Simulation summary

Calculations on the N impurity in a Σ3(110) twist boundary of BCC Mo (interstitial, 2.37 solute atoms per nm²) with r2SCAN + Landauer transport (remark: this method missed its lab check on pure metals' clean boundaries; may not be converged) yield a segregation-induced change in GB specific resistance of 0.162 fΩ m², an ASR (area-specific resistance) of 0.922 fΩ m², a ⟨R⟩, average electron reflection probability of 51.6 % and an areal Landauer conductance of 0.5597 ×10¹⁵ S/m².